Relaxed structures from a DFT study of the P vacancy at the P core of the Lomer edge dislocation in InP (F-43m)

They can include metastable forms and reference structures, such as a clean host or a free molecule. Learned potentials proposed many of the starting structures, and made any amorphous part.

The defect in the dipole's cell (In280P279, charge -1), relaxed in r2SCAN:
559
Lattice="20.6708 -20.9767 -2.0937 20.6722 20.9767 2.0832 0 0 16.707" pbc="T T T"
In 20.608 -18.75 -0.004
P 22.8 -17.263 -0.005
P 18.602 -17.215 -0.004
In 21.252 -12.775 -0.005
In 25.388 -12.804 -0.006
In 17.202 -12.637 -0.004
In 13.187 -12.405 -0.004
P 27.549 -11.351 -0.006
P 23.34 -11.263 -0.006
P 19.281 -11.195 -0.004
P 11.021 -11.107 -0.002
P 15.265 -11.043 -0.003
In 8.949 -6.909 -0.001
In 13.094 -6.908 -0.003
In 17.187 -6.827 -0.003
In 21.203 -6.735 -0.005
In 25.36 -6.734 -0.007
In 29.584 -6.652 -0.008
In 33.802 -6.652 -0.009
P 11.021 -5.527 -0.002
P 6.931 -5.424 -0.001
P 15.112 -5.424 -0.002
P 19.127 -5.223 -0.004
P 23.241 -5.222 -0.005
P 27.418 -5.176 -0.01
P 35.969 -5.176 -0.012
P 31.693 -5.064 -0.01
In 9.651 -1.218 -0.001
In 12.392 -1.219 -0.001
In 1.552 -0.759 0.004
In 5.715 -0.84 0.001
In 16.328 -0.839 -0.002
In 20.492 -0.759 -0.001
In 24.711 -0.721 0.002
In 28.986 -0.66 -0.019
In 34.401 -0.659 -0.02
In 38.676 -0.721 -0.002
In 31.694 5.824 0.606
P 20.209 -20.206 2.087
In 23.098 -15.785 2.079
In 18.963 -15.746 2.075
P 21.083 -14.255 2.08
P 25.263 -14.315 2.081
P 17.084 -14.082 2.074
In 23.36 -9.759 2.083
In 27.546 -9.798 2.082
In 11.021 -9.692 2.072
In 15.218 -9.674 2.102
In 19.292 -9.749 2.085
P 8.925 -8.312 2.088
P 13.117 -8.312 2.087
P 25.45 -8.256 2.083
P 17.275 -8.239 2.093
P 21.313 -8.215 2.084
P 29.621 -8.208 2.082
In 11.021 -4.121 2.087
In 7.062 -4.009 2.089
In 14.982 -4.009 2.088
In 18.902 -3.76 2.086
In 23.026 -3.734 2.084
In 27.274 -3.664 2.083
In 36.113 -3.664 2.081
In 31.694 -3.511 2.082
P 9.071 -2.57 2.087
P 12.972 -2.57 2.087
P 5.25 -2.274 2.089
P 16.793 -2.274 2.086
P 20.888 -2.218 2.085
P 25.058 -2.206 2.083
P 38.329 -2.206 2.08
P 29.369 -2.123 2.082
P 34.018 -2.123 2.081
In 8.488 2.013 2.087
In 13.556 2.014 2.086
In 4.168 2.189 2.089
In 17.876 2.189 2.084
In 22.107 2.227 2.084
In 26.301 2.289 2.083
In 37.086 2.289 2.08
In 30.289 2.817 2.083
In 33.098 2.818 2.083
P 11.022 3.209 2.087
P 6.433 3.611 2.088
P 15.611 3.611 2.086
P 19.915 3.713 2.085
P 24.113 3.76 2.084
P 28.08 4.073 2.082
P 35.307 4.074 2.081
In 8.941 8.009 2.087
In 13.104 8.009 2.086
In 17.327 8.172 2.085
In 21.463 8.202 2.084
In 25.513 8.339 2.082
In 29.527 8.571 2.081
P 11.022 9.603 2.087
P 15.166 9.626 2.086
P 19.375 9.713 2.085
P 23.434 9.781 2.083
P 27.449 9.934 2.082
In 17.355 14.242 2.084
In 21.513 14.241 2.084
In 25.528 14.15 2.083
P 19.474 15.755 2.084
P 23.588 15.754 2.084
In 31.694 5.823 3.553
In 27.746 5.517 4.148
In 35.642 5.517 4.147
P 29.631 7.142 4.142
P 33.757 7.142 4.14
In 20.683 -18.756 4.173
P 22.846 -17.257 4.171
P 18.708 -17.207 4.17
In 21.245 -12.775 4.168
In 25.385 -12.804 4.169
In 17.187 -12.647 4.162
In 13.097 -12.47 4.157
P 27.548 -11.351 4.17
P 23.335 -11.264 4.17
P 19.267 -11.202 4.169
P 11.021 -11.074 4.175
P 15.204 -11.11 4.167
In 8.953 -6.911 4.178
In 13.09 -6.911 4.176
In 17.188 -6.825 4.184
In 21.202 -6.736 4.173
In 25.36 -6.735 4.172
In 29.584 -6.652 4.172
In 33.802 -6.652 4.171
P 11.021 -5.525 4.178
P 6.933 -5.427 4.177
P 15.11 -5.427 4.176
P 19.127 -5.222 4.177
P 23.24 -5.223 4.173
P 27.418 -5.176 4.175
P 35.969 -5.176 4.173
P 31.693 -5.064 4.173
In 9.652 -1.217 4.174
In 12.392 -1.217 4.174
In 1.551 -0.758 4.175
In 5.715 -0.838 4.176
In 16.328 -0.838 4.173
In 20.492 -0.758 4.17
In 24.711 -0.721 4.165
In 28.986 -0.661 4.184
In 34.4 -0.661 4.184
In 38.676 -0.721 4.161
P 7.929 0.622 4.176
P 14.113 0.622 4.175
P 3.74 0.741 4.178
P 18.303 0.741 4.174
P 22.505 0.77 4.175
P 26.732 0.824 4.177
P 36.655 0.824 4.174
P 30.587 1.324 4.234
P 32.801 1.325 4.233
In 11.022 4.805 4.173
In 6.641 5.105 4.174
In 15.404 5.105 4.172
In 19.617 5.192 4.169
In 23.753 5.23 4.163
P 8.914 6.441 4.175
P 13.13 6.441 4.174
P 17.452 6.662 4.172
P 21.633 6.722 4.169
P 25.631 6.894 4.159
In 11.022 11.169 4.175
In 15.169 11.179 4.174
In 19.356 11.218 4.173
In 23.423 11.228 4.171
In 27.497 11.303 4.187
P 17.265 12.72 4.174
P 25.44 12.738 4.178
P 13.095 12.768 4.175
P 21.402 12.761 4.173
In 19.69 17.243 4.173
In 23.813 17.216 4.174
P 21.827 18.758 4.173
P 31.693 4.58 5.931
In 29.964 2.821 6.226
In 33.423 2.821 6.225
P 27.823 4.088 6.247
P 35.563 4.089 6.247
In 25.528 8.329 6.248
In 29.618 8.506 6.242
P 20.219 -20.204 6.261
In 23.114 -15.782 6.259
In 18.991 -15.741 6.258
P 25.273 -14.311 6.259
P 21.102 -14.248 6.259
P 17.115 -14.07 6.259
In 19.287 -9.755 6.258
In 23.357 -9.76 6.259
In 27.545 -9.799 6.259
In 11.021 -9.685 6.267
In 15.2 -9.714 6.263
P 8.921 -8.317 6.266
P 13.121 -8.316 6.265
P 17.255 -8.264 6.263
P 25.448 -8.257 6.261
P 21.307 -8.219 6.26
P 29.62 -8.21 6.26
In 11.021 -4.118 6.265
In 7.062 -4.007 6.263
In 14.981 -4.007 6.262
In 18.903 -3.757 6.264
In 23.026 -3.731 6.259
In 27.269 -3.664 6.27
In 36.118 -3.664 6.268
In 31.693 -3.513 6.266
P 9.071 -2.567 6.263
P 12.972 -2.567 6.263
P 5.25 -2.272 6.264
P 16.793 -2.272 6.261
P 20.888 -2.215 6.26
P 25.057 -2.201 6.257
P 38.329 -2.201 6.253
P 29.368 -2.127 6.277
P 34.018 -2.127 6.276
In 8.499 2.013 6.264
In 13.545 2.014 6.262
In 4.199 2.187 6.266
In 17.845 2.187 6.262
In 22.032 2.22 6.261
In 26.135 2.258 6.257
In 37.252 2.258 6.253
P 11.022 3.211 6.263
P 6.45 3.614 6.264
P 15.593 3.614 6.262
P 19.869 3.72 6.261
P 24.006 3.769 6.258
In 8.94 8.009 6.263
In 13.104 8.009 6.262
In 17.33 8.172 6.26
In 21.471 8.201 6.256
P 11.022 9.604 6.263
P 15.167 9.626 6.262
P 19.38 9.712 6.26
P 23.448 9.775 6.255
P 27.511 9.867 6.253
In 17.356 14.242 6.263
In 21.513 14.24 6.262
In 25.527 14.151 6.27
P 19.475 15.754 6.262
P 23.588 15.754 6.265
In 31.694 5.762 8.185
In 20.69 -18.758 8.349
P 22.851 -17.256 8.348
P 18.719 -17.204 8.349
In 21.25 -12.773 8.349
In 25.388 -12.803 8.348
P 27.55 -11.351 8.347
P 23.338 -11.263 8.348
In 17.182 -6.837 8.349
In 21.2 -6.739 8.349
In 33.802 -6.654 8.35
P 19.121 -5.23 8.348
P 23.238 -5.223 8.348
In 16.324 -0.84 8.35
In 20.486 -0.76 8.349
In 24.701 -0.728 8.346
In 38.685 -0.728 8.343
In 28.998 -0.606 8.339
In 34.389 -0.606 8.338
P 18.297 0.741 8.35
P 22.495 0.772 8.349
P 26.71 0.837 8.349
P 36.677 0.838 8.346
P 30.579 1.443 8.339
P 32.808 1.443 8.339
In 19.601 5.195 8.349
In 23.725 5.235 8.346
In 27.695 5.514 8.336
In 35.692 5.514 8.335
P 17.442 6.665 8.35
P 21.614 6.729 8.348
P 25.599 6.906 8.344
P 29.61 7.114 8.328
P 33.777 7.115 8.326
In 19.359 11.216 8.349
In 23.429 11.222 8.345
In 27.515 11.262 8.349
P 25.46 12.713 8.349
P 21.408 12.757 8.348
In 19.69 17.246 8.349
P 21.827 18.762 8.348
In 17.196 -12.642 8.351
In 13.096 -12.495 8.35
P 19.274 -11.197 8.35
P 11.021 -11.094 8.352
P 15.197 -11.124 8.351
In 8.948 -6.909 8.351
In 13.095 -6.908 8.35
In 25.358 -6.736 8.352
In 29.584 -6.654 8.351
P 11.021 -5.528 8.351
P 6.93 -5.425 8.351
P 15.113 -5.425 8.35
P 27.417 -5.178 8.357
P 35.97 -5.178 8.355
P 31.693 -5.065 8.355
In 9.652 -1.215 8.351
In 12.391 -1.216 8.351
In 1.557 -0.76 8.353
In 5.719 -0.84 8.353
P 7.931 0.623 8.353
P 14.111 0.624 8.351
P 3.746 0.741 8.354
In 11.022 4.805 8.351
In 6.648 5.106 8.352
In 15.396 5.106 8.35
P 8.917 6.443 8.352
P 13.127 6.443 8.351
In 11.022 11.168 8.352
In 15.17 11.178 8.351
P 17.268 12.719 8.352
P 13.095 12.767 8.353
In 23.812 17.219 8.351
P 20.22 -20.206 10.437
In 23.114 -15.782 10.438
In 18.991 -15.741 10.441
P 25.273 -14.311 10.437
P 21.102 -14.248 10.439
P 17.115 -14.07 10.442
In 19.286 -9.754 10.441
In 23.354 -9.762 10.438
In 27.544 -9.801 10.437
In 11.021 -9.684 10.436
In 15.201 -9.713 10.437
P 8.921 -8.316 10.438
P 13.121 -8.315 10.437
P 17.255 -8.262 10.437
P 25.445 -8.262 10.437
P 21.307 -8.218 10.439
P 29.62 -8.214 10.436
In 11.021 -4.118 10.438
In 7.063 -4.008 10.44
In 14.981 -4.008 10.439
In 18.902 -3.759 10.434
In 23.025 -3.734 10.436
In 27.281 -3.643 10.436
In 36.106 -3.643 10.434
In 31.693 -3.494 10.435
P 9.07 -2.568 10.439
P 12.972 -2.568 10.439
P 5.251 -2.273 10.441
P 16.792 -2.273 10.438
P 20.887 -2.217 10.436
P 25.055 -2.202 10.436
P 38.331 -2.202 10.433
P 29.378 -2.082 10.436
P 34.009 -2.082 10.435
In 8.5 2.012 10.441
In 13.543 2.013 10.44
In 4.203 2.186 10.442
In 17.841 2.186 10.438
In 22.024 2.218 10.438
In 26.121 2.262 10.437
In 37.266 2.262 10.433
In 29.939 2.812 10.435
In 33.448 2.812 10.434
P 11.022 3.211 10.44
P 6.453 3.614 10.441
P 15.591 3.614 10.439
P 19.863 3.72 10.438
P 23.996 3.773 10.437
P 27.811 4.093 10.435
P 35.576 4.094 10.434
P 31.693 4.554 10.435
In 8.941 8.009 10.441
In 13.103 8.009 10.44
In 17.327 8.173 10.439
In 21.466 8.203 10.438
In 25.519 8.334 10.436
In 29.619 8.482 10.435
P 11.022 9.602 10.44
P 15.166 9.626 10.439
P 19.377 9.713 10.438
P 23.442 9.779 10.437
P 27.517 9.852 10.436
In 25.533 14.14 10.435
In 17.358 14.24 10.443
In 21.516 14.238 10.437
P 23.594 15.747 10.436
P 19.477 15.753 10.437
In 20.683 -18.758 12.525
P 22.846 -17.258 12.526
P 18.709 -17.208 12.528
In 21.244 -12.776 12.531
In 25.384 -12.805 12.527
In 17.186 -12.647 12.538
In 13.098 -12.469 12.543
P 27.547 -11.353 12.526
P 23.334 -11.266 12.528
P 19.267 -11.202 12.531
P 11.021 -11.073 12.528
P 15.204 -11.108 12.533
In 8.953 -6.911 12.527
In 13.09 -6.91 12.526
In 17.188 -6.824 12.517
In 21.202 -6.735 12.526
In 25.359 -6.734 12.521
In 29.585 -6.652 12.521
In 33.802 -6.653 12.52
P 11.021 -5.525 12.526
P 6.933 -5.426 12.528
P 15.11 -5.426 12.527
P 19.127 -5.221 12.522
P 23.241 -5.221 12.526
P 27.418 -5.176 12.515
P 35.968 -5.176 12.513
P 31.693 -5.064 12.516
In 9.652 -1.218 12.528
In 12.391 -1.219 12.529
In 1.558 -0.763 12.531
In 5.718 -0.841 12.53
In 16.325 -0.841 12.527
In 20.485 -0.763 12.526
In 24.701 -0.728 12.527
In 38.685 -0.728 12.523
In 28.998 -0.606 12.533
In 34.389 -0.606 12.532
P 7.932 0.622 12.529
P 14.111 0.622 12.527
P 3.746 0.74 12.53
P 18.297 0.74 12.526
P 22.494 0.77 12.525
P 26.71 0.837 12.524
P 36.677 0.838 12.52
P 30.578 1.444 12.531
P 32.808 1.444 12.531
In 11.022 4.805 12.529
In 6.648 5.106 12.53
In 15.397 5.106 12.528
In 19.602 5.195 12.527
In 23.725 5.235 12.529
In 27.696 5.513 12.535
In 35.692 5.513 12.534
P 8.917 6.442 12.53
P 13.127 6.442 12.529
P 17.442 6.665 12.528
P 21.614 6.728 12.527
P 25.6 6.906 12.528
P 29.61 7.115 12.542
P 33.777 7.115 12.541
In 11.022 11.165 12.53
In 15.171 11.175 12.529
In 19.361 11.214 12.529
In 23.429 11.223 12.528
In 27.515 11.263 12.523
P 17.27 12.714 12.528
P 25.46 12.714 12.523
P 13.096 12.762 12.529
P 21.408 12.759 12.527
In 19.691 17.242 12.525
In 23.814 17.217 12.521
P 21.828 18.759 12.524
In 31.694 5.763 12.685
P 20.21 -20.207 14.612
In 23.098 -15.786 14.618
In 18.962 -15.747 14.624
P 21.082 -14.255 14.618
P 25.263 -14.316 14.615
P 17.084 -14.082 14.626
In 23.36 -9.758 14.613
In 27.546 -9.798 14.612
In 11.021 -9.692 14.632
In 15.218 -9.673 14.599
In 19.292 -9.749 14.615
P 8.925 -8.312 14.617
P 13.117 -8.312 14.616
P 25.45 -8.256 14.611
P 17.276 -8.238 14.608
P 21.313 -8.215 14.614
P 29.621 -8.209 14.611
In 11.021 -4.121 14.617
In 7.061 -4.009 14.617
In 14.982 -4.009 14.615
In 18.902 -3.759 14.614
In 23.026 -3.73 14.615
In 27.269 -3.663 14.602
In 36.117 -3.663 14.601
In 31.694 -3.512 14.605
P 9.071 -2.569 14.617
P 12.972 -2.57 14.617
P 5.25 -2.273 14.619
P 16.793 -2.273 14.616
P 20.887 -2.216 14.616
P 25.057 -2.2 14.617
P 38.329 -2.2 14.613
P 29.369 -2.126 14.595
P 34.018 -2.125 14.594
In 8.499 2.012 14.618
In 13.545 2.012 14.616
In 4.199 2.186 14.619
In 17.845 2.186 14.614
In 22.032 2.219 14.613
In 26.135 2.258 14.616
In 37.252 2.258 14.612
In 29.963 2.82 14.645
In 33.424 2.82 14.645
P 11.022 3.21 14.618
P 6.451 3.613 14.618
P 15.593 3.613 14.616
P 19.869 3.719 14.615
P 24.006 3.768 14.616
P 27.824 4.088 14.624
P 35.563 4.089 14.623
In 8.94 8.008 14.619
In 13.104 8.007 14.618
In 17.331 8.171 14.618
In 21.472 8.2 14.619
In 25.528 8.33 14.624
In 29.617 8.508 14.628
P 11.022 9.601 14.618
P 15.168 9.624 14.618
P 19.381 9.71 14.618
P 23.448 9.775 14.617
P 27.511 9.868 14.618
In 17.357 14.242 14.612
In 21.513 14.241 14.614
In 25.527 14.152 14.602
P 19.475 15.756 14.615
P 23.588 15.755 14.61
P 31.694 4.579 14.938
P 30.586 1.327 16.639
P 32.801 1.327 16.639
P 7.93 0.621 16.706
P 14.113 0.621 16.704
P 3.74 0.74 16.707
P 18.303 0.74 16.702
P 22.504 0.77 16.7
P 26.732 0.824 16.696
P 36.656 0.825 16.693
In 11.022 4.804 16.707
In 6.64 5.104 16.708
In 15.404 5.104 16.706
In 19.618 5.191 16.707
In 23.753 5.229 16.712
In 27.746 5.518 16.723
In 35.641 5.519 16.722
P 8.914 6.44 16.707
P 13.13 6.44 16.706
P 17.452 6.661 16.706
P 21.633 6.721 16.707
P 25.631 6.894 16.712
P 29.63 7.144 16.727
P 33.756 7.144 16.725
In 11.022 11.168 16.705
In 15.169 11.178 16.704
In 19.356 11.218 16.703
In 23.423 11.228 16.701
In 27.497 11.304 16.684
P 17.265 12.721 16.702
P 25.44 12.739 16.694
P 13.095 12.767 16.703
P 21.402 12.761 16.702
In 19.689 17.246 16.705
In 23.813 17.217 16.702
P 21.828 18.761 16.704
